Computed values

Task: estimate the r2SCAN+rVV10 result for Mg2WSe4 [Cm].
Answer: density 5.96 g/cm³, energy above competing phases 69 meV/atom and cohesive energy 4.30 eV/atom

Q: What does r2SCAN+rVV10 give for Ga3S4 [R-3m]?
A: The density is 4.33 g/cm³, the energy above competing phases is 145 meV/atom, the cohesive energy is 3.72 eV/atom and the states at Fermi level is 0.14 per eV per atom.

Q: What does r2SCAN+rVV10 give for RuRhInSb4 [P21/c]?
A: The density is 8.54 g/cm³, the energy above competing phases is 89 meV/atom, the cohesive energy is 4.04 eV/atom and the states at Fermi level is 0.32 per eV per atom.

Task: estimate the r2SCAN+rVV10 result for GeV3OS4 [P-1].
Answer: density 4.13 g/cm³, energy above competing phases 149 meV/atom and cohesive energy 4.99 eV/atom

Q: What does r2SCAN+rVV10 give for hexagonal GaTe?
A: The density is 5.38 g/cm³ and the cohesive energy is 3.18 eV/atom.
Measurements on GaTe (monoclinic, C2/m) find a density of 5.44 g/cm³.

Q: What does r²SCAN give for Ti4Ta7Mn [P42/mmc]?
A: The density is 11.83 g/cm³, the energy above competing phases is 85 meV/atom, the cohesive energy is 6.41 eV/atom and the states at Fermi level is 1.10 per eV per atom.

Q: What does r2SCAN+rVV10 give for 2H-MoS2 [P63/mmc]?
A: The density is 4.90 g/cm³, the energy above competing phases is -258 meV/atom and the cohesive energy is 5.04 eV/atom.
When it is measured, the density is 5.06 g/cm³ (hexagonal, molybdenite, 288 K) and the cohesive energy is 5.18 eV per atom.

Q: What does r2SCAN+U give for Na2MnFe2(PO4)3 [C2/c]?
A: The density is 3.72 g/cm³ and the energy above competing phases is -3 meV/atom.

Q: What does LAK give for beta-ZnP2?
A: The density is 3.46 g/cm³ and the energy above competing phases is -153 meV/atom.
Measurements on it find a density of 3.55 g/cm³ (β, monoclinic).

Q: What does r²SCAN give for LaYSc2O6 [Pmc21]?
A: The density is 5.38 g/cm³, the energy above competing phases is 18 meV/atom and the cohesive energy is 7.14 eV/atom.

Task: estimate the r²SCAN result for Ag3GaSiO5 [P-1].
Answer: density 6.09 g/cm³, energy above competing phases 92 meV/atom and cohesive energy 4.46 eV/atom

Task: estimate the r2SCAN+rVV10 result for Mn2CrSbS6 [Cm].
Answer: density 3.91 g/cm³, cohesive energy 3.96 eV/atom and states at Fermi level 0.044 per eV per atom

Task: estimate the r²SCAN result for BaIn2ZrSe6 [C2].
Answer: density 5.03 g/cm³, energy above competing phases 28 meV/atom and cohesive energy 4.10 eV/atom

Q: What does r²SCAN give for Sr2MoO5 [Pnma]?
A: The density is 4.81 g/cm³, the energy above competing phases is 69 meV/atom and the cohesive energy is 5.69 eV/atom.

Q: What does r2SCAN+rVV10 give for TlInSiF6 [P3m1]?
A: The density is 5.72 g/cm³, the energy above competing phases is 7 meV/atom and the cohesive energy is 4.48 eV/atom.

Task: estimate the r2SCAN+U result for Y2Mn2O5 [Pnnm].
Answer: density 4.95 g/cm³ and energy above competing phases 32 meV/atom

Q: What does r²SCAN give for Er2Fe17H [R-3m]?
A: The density is 8.23 g/cm³, the energy above competing phases is 79 meV/atom and the states at Fermi level is 0.49 per eV per atom.

Q: What does r²SCAN give for CaBi2ZrS6 [Fdd2]?
A: The density is 4.56 g/cm³, the energy above competing phases is 32 meV/atom and the cohesive energy is 4.22 eV/atom.

Q: What does r2SCAN+U+rVV10 give for Ba4YZnRuMoO12 [Pmmn]?
A: The density is 6.55 g/cm³ and the energy above competing phases is 10 meV/atom.

Q: What does r²SCAN give for Ba5Zr2P3 [P21/c]?
A: The density is 3.79 g/cm³, the energy above competing phases is 63 meV/atom, the cohesive energy is 4.09 eV/atom and the states at Fermi level is 0.32 per eV per atom.

Task: estimate the r²SCAN result for Sc2PdGe [P21/m].
Answer: density 5.83 g/cm³, energy above competing phases 14 meV/atom, cohesive energy 4.92 eV/atom and states at Fermi level 0.17 per eV per atom

Task: estimate the r2SCAN+rVV10 result for Pb2Sb [P-3m1] (no spin).
Answer: density 9.24 g/cm³, cohesive energy 2.98 eV/atom and states at Fermi level 0.499 per eV per atom

Task: estimate the r²SCAN result for Mo3Fe3CH2 [Fd-3m].
Answer: density 8.53 g/cm³, energy above competing phases 119 meV/atom, cohesive energy 4.77 eV/atom and states at Fermi level 0.51 per eV per atom

Q: What does r2SCAN+rVV10 give for Cu5Te2F [P21/c]?
A: The density is 7.30 g/cm³, the energy above competing phases is 42 meV/atom, the cohesive energy is 3.67 eV/atom and the states at Fermi level is 0.26 per eV per atom.